Calculated properties

[r²SCAN+rVV10 and HSE06] La3MnGaSe7 in P6_3, No. 173: C11 = 93.4 GPa, C12 = 30.1 GPa, C13 = 44.9 GPa, C33 = 61.5 GPa, C44 = 32.5 GPa
[r²SCAN+rVV10 and r²SCAN] ZnInAlSe4 in I-4, No. 82: C11 = 62.8 GPa, C12 = 38.7 GPa, C13 = 31.6 GPa, C33 = 61.9 GPa, C44 = 30.3 GPa, C66 = 38.6 GPa
[r²SCAN+U+rVV10 and HSE06] CoMoTeO6 in P2_12_12, No. 18: C11 = 179 GPa, C12 = 82.6 GPa, C13 = 34.8 GPa, C22 = 164 GPa, C23 = 18.0 GPa, C33 = 89.5 GPa
[DFT (r2SCAN)] BiSiF7 in P21: C46 = 0.4 GPa
[DFT (r2SCAN)] Sr2ScInS5 in Cmc2_1, No. 36: C44 = 29.2 GPa, C55 = 29.7 GPa, C66 = 30.8 GPa
[DFT (r2SCAN)] LiAlAs2O7 in C2, No. 5: C46 = 23.2 GPa
[DFT (r2SCAN)] Ag2AlBO4 in I-4, No. 82: C16 = -3.7 GPa
[DFT (r2SCAN)] Sr3LaNb3O12 in R3, No. 146: C15 = -7.0 GPa